Calculated properties

Zn2HgMgTe4 (Amm2, orthorhombic), (010) biaxial strain, ε = +2% / HSE06 / mean atomic volume: 32.5 Å^3/atom
HfLuNO2 (Imma, orthorhombic), pressurized to 2.5 GPa / r2SCAN / mean atomic volume: 12.5 Å^3/atom
Pt2Cr2TiTa3 (I4mm, tetragonal) / PBEsol / mean atomic volume: 15.1 Å^3/atom
Y3Rh2Au (P4/mmm) / PBEsol / mean atomic volume: 20.4 Å^3/atom
Au3Pt2 (R-3m, rhombohedral), pressurized to 8 GPa / r2SCAN / mean atomic volume: 16.0 Å^3/atom
Ba2HfO4 (I4/mmm) / LDA / mean atomic volume: 16.1 Å^3/atom
CdAgY2 (P4/mmm, tetragonal), (001) biaxial strain, ε = +3.6% / PBEsol / mean atomic volume: 24.6 Å^3/atom
WNa2Br6 (Fm-3m, cubic) / LDA / mean atomic volume: 26.7 Å^3/atom